BiTeS4 in C2 by r2SCAN+rVV10 → net moment 0.00 μB/atom
brannerite-type MgV2O6 by r2SCAN → net moment 0.00 μB/atom
Li9Fe6V(PO4)8 in Pm by r2SCAN+U (remark: the magnetic order is undecided) → net moment 0.04 μB/atom
rhombohedral double perovskite Ba2BiSbO6 by r2SCAN → net moment 0.00 μB/atom
LiMn2IrPt2 in No. 123 by r2SCAN (remark: the magnetic order is undecided) → net moment 0.00 μB/atom
CoIr2 in P63mc by r2SCAN → net moment 0.00 μB/atom
Ni2SnO4 in No. 227 by r2SCAN → net moment 0.00 μB/atom
V2GaSn in No. 216 by r2SCAN → net moment 0.26 μB/atom
Cu5FeRh6O13 in No. 187 by r2SCAN+U (remark: the magnetic order is undecided) → net moment 0.00 μB/atom
Ti5MoSn2 in No. 115 by PBEsol → net moment 0.00 μB/atom
Zr3Co in No. 63 by r2SCAN → net moment 0.00 μB/atom
CuIn2GeO6 in Pbcm by r2SCAN → net moment 0.00 μB/atom
Mn4AlC3 in No. 194 by r2SCAN → net moment 0.00 μB/atom
Cu5NbO4 in No. 1 by r2SCAN (remark: the magnetic order is undecided) → net moment 0.05 μB/atom
TaCO4 in No. 71 by r2SCAN+rVV10 → net moment 0.00 μB/atom
Fe3ScIr2O9 in No. 193 by r2SCAN → net moment 0.00 μB/atom
α-Ga2O3 in No. 167 by r2SCAN+rVV10 → net moment 0.00 μB/atom
Li2NiP4O12 in No. 2 by HSE06 (remark: the magnetic order is undecided) → net moment 0.11 μB/atom
Bi2RuO6 in No. 2 by r2SCAN → net moment 0.00 μB/atom
MnNb11O12 in No. 139 by r2SCAN → net moment 0.00 μB/atom
Mg2Mo3O8 in P63mc by r2SCANh → net moment 0.00 μB/atom
Ca2Y2O5 in No. 139 by r2SCAN → net moment 0.00 μB/atom
Ba2Sn2Te in No. 166 by r2SCAN → net moment 0.00 μB/atom
Zn3O in No. 26 by r2SCAN → net moment 0.00 μB/atom